First-principles data

sigma-9 (221)[1-10] symmetric tilt grain boundary in bcc Mo containing Cr, energetically preferred site, 0.89 nm² of boundary area per solute atom | r2SCAN | distance between the chromium solute and its closest molybdenum neighbor: 2.31 Å | Bader charge of the Cr solute: 0.04 e | atomic magnetic moment of the Cr solute, Hirshfeld partitioning: 0.00 μB | Voronoi volume of the Cr solute: 13.8 Å³